Computed values

Crystal  Space group  System  Theory  Remark  Result
Ag2MgGeSeTe3  Cm  -  PET-MAD-S 1.6 (machine-learned potential)  -  bulk modulus 44 GPa
Ba2TlVO6  I4/m  on the lattice of Ba2TlNbO6  r²SCAN  doubtful; without LO-TO splitting  maximum zone-center phonon frequency (no LO-TO splitting) 674 cm-1